Task: estimate the DFT-r2SCAN result for GaRu2B2 (space group I4/mmm).
Answer: L* value 72, CIELAB red-green coordinate a* -5, yellowness (b*) -2 and C* 6